First-principles data

compound  symmetry  functional  result
orthorhombic Ga1 Mg1 Sb1  #62  r2SCAN meta-GGA  distance between the nearest gallium and antimony atoms 2.88 Å; distance between the nearest magnesium and antimony atoms 2.88 Å
tetragonal Al4 Au3 Sn1 Sr2  #115  r2SCAN meta-GGA  Drude plasma frequency 4.89 eV; Fermi velocity vF (rms) 7.20 ×10⁵ m/s; λ × ρ0 15.3 ×10⁻¹⁶ Ω m²; smallest principal plasma frequency 3.57 eV; largest intraband plasma frequency 5.43 eV; ρλ product along the best axis 12.5 ×10⁻¹⁶ Ω m²